crystal & system & theory & remark & result \\
\hline
bare TiN(100) & reaction [C2H2N3]* + Ru(EtCp)2 → EtCp* + [C2H2N3]Ru(EtCp)* (Ru(EtCp)2 = bis(ethylcyclopentadienyl)ruthenium) at a full inhibitor layer of 1,2,4-triazole (bound by triazole → C2H2N3* + ½ H2; 5.6 per nm²), less one molecule per cell,, 1.78 nm² cell & r2SCAN+rVV10 & not checked against measurements; a lower path may exist; from a constrained structure, not a true saddle & TS energy relative to separated reactants 4.71 eV; E$_a$ from the adsorbed state 5.63 eV \\
clean ruthenium (0001) surface & reaction Ru(tmm)(CO)3 → Ru(tmm)(CO)2* + CO* (Ru(tmm)(CO)3 = tricarbonyl(trimethylenemethane)ruthenium) at a full inhibitor layer of benzotriazole (bound by benzotriazole → C6H5N3*; 1.9 per nm²), 1.57 nm² periodic slab model & r2SCAN+rVV10 & not checked against measurements; from a constrained structure, not a true saddle; the inhibitors move aside, over an unknown barrier & TS energy relative to separated reactants -2.14 eV; transition-state destabilization by the inhibitor (positive if raised), inhibited minus uninhibited surface at their respective best sites 1.80 eV \\
clean molybdenum (110) surface & reaction [C4H9S]* + HfCl4 → Cl* + [C4H9S]HfCl3 at a full inhibitor layer of butanethiol (bound by BuSH → C4H9S* + ½ H2; 5.9 per nm²), 1.54 nm² periodic slab model & r2SCAN+rVV10 & not checked against measurements; from a constrained structure, not a true saddle; the top may be a constrained point on the way into the layer & TS energy relative to separated reactants 2.67 eV \\
clean tungsten (110) surface & reaction [C5H14NSi]* + SiH(NMe2)3 → NMe2* + [C5H14NSi]SiH(NMe2)2* (SiH(NMe2)3 = tris(dimethylamino)silane) at a full inhibitor layer of (dimethylamino)trimethylsilane (bound by SiMe3(NMe2) → SiC5H14N* + ½ H2; 2.0 per nm²), 1.48 nm² periodic slab model & rev-vdW-DF2//r2SCAN+rVV10 & not checked against measurements; from a constrained structure, not a true saddle & TS energy relative to separated reactants 3.51 eV; E$_a$ from the adsorbed state 4.08 eV \\